Q: What does PBE give for the (100) face of tetragonal CaO6SrTi2 (space group I-42m) (5.4 Å film) (remark: doubtful: it includes the strain energy of another functional's geometry)?
A: The E_surf is 0.81 J/m².

Q: What does PBE give for the (001) surface of perovskite BaZrS3 (space group Pnma) (14.1 Å film)?
A: The E_surf is 0.48 J/m².

Task: estimate the PBEsol result for the (110) face of orthorhombic AlSiY (space group Cmcm) (11.1 Å film).
Answer: E_surf 1.59 J/m²

Q: What does revPBE give for the (110) face of cubic Cu (space group Fm-3m) (6.3 Å film) (remark: doubtful: it includes the strain energy of another functional's geometry)?
A: The E_surf is 1.37 J/m².
In experiments on Cu (Fm-3m), the mean surface energy is 1.67 J/m².

Task: estimate the optB88-vdW result for the (10-10) face of 1T-PdTe2 (3.5 Å film) (remark: doubtful: it includes the strain energy of another functional's geometry).
Answer: E_surf 0.41 J/m²

Q: What does r²SCAN give for the (0001) face of trigonal Ag2Li (space group P-3m1) (13.7 Å film) (remark: doubtful: it includes the strain energy of another functional's geometry)?
A: The E_surf is 0.75 J/m².

Q: What does LDA give for the (100) surface of CaBGeP (space group P4/nmm) (6.0 Å film) (remark: doubtful: it includes the strain energy of another functional's geometry)?
A: The E_surf is 0.93 J/m².

Task: estimate the MEAM (force field) result for the (100) face of orthorhombic CSi3 (space group Pmn21) (10.0 Å film).
Answer: E_surf 2.25 J/m²

Q: What does PET-MAD-S 1.6 (machine-learned potential) give for the (11-20) surface of SiC (space group P3m1) (9.3 Å film)?
A: The E_surf is 2.88 J/m².
When SiC (hexagonal, P63mc) is measured, the mean surface energy is 3 J/m².

Task: estimate the PET-OMat-S (machine-learned potential) result for the (111) surface of CaCd3 (space group Pm-3m) (13.2 Å film).
Answer: E_surf 0.42 J/m²

Task: estimate the PW91 result for the (11-20) face of wurtzite GaP (7.7 Å film).
Answer: E_surf 0.65 J/m²
When GaP (zinc-blende, F-43m) is measured, the surface energy is 1.9 J/m² ((110) face).

Task: estimate the r2SCAN+D4 result for the (001) face of B1 InN (18.6 Å film) (remark: doubtful: it includes the strain energy of another functional's geometry).
Answer: E_surf 1.19 J/m²

Task: estimate the PW91 result for the (001) face of tetragonal In (space group I4/mmm) (6.9 Å film) (remark: doubtful: it includes the strain energy of another functional's geometry).
Answer: E_surf 0.36 J/m²
In the lab, In (I4/mmm) shows a mean surface energy of 0.63 J/m² (generally measured just below the melting point).

Q: What does LDA give for the (100) face of t-O2Zr (9.0 Å film) (remark: doubtful: it includes the strain energy of another functional's geometry)?
A: The E_surf is 1.76 J/m².
When O2Zr (tetragonal, P42/nmc) is measured, the mean surface energy is 0.9 J/m² (nanostructure, surface enthalpy, nanocrystalline samples, area from XRD crystallite size, oxide melt solution calorimetry).

Task: estimate the PBE result for the (11-20) face of rhombohedral AsBiInSb (space group R3m) (8.2 Å film).
Answer: E_surf 0.22 J/m²

Q: What does SCAN give for the (001) face of orthorhombic BTi (space group Pnma) (9.1 Å film) (remark: doubtful: it includes the strain energy of another functional's geometry)?
A: The E_surf is 3.31 J/m².